Calculated properties

We ran TASK on a single O vacancy near where noncrystalline Al2O3 meets the (11-20) face of ZnO (distance from interface 1 into ZnO = 3.8 Å, 4 bonds to Zn) (remark: one site in one model; shallow levels aren't counted) and found that its stable defect charge at EF − EV = 0, with EV that of ZnO is 2 e and its q(EF = E_CBM), ZnO is 0.00 e.